Simulation summary

compound  space group  method  incompressibility [GPa]
ordered Nb0.375Ta0.625  P4/mmm  MACE-MPA-0 (machine-learned potential)  181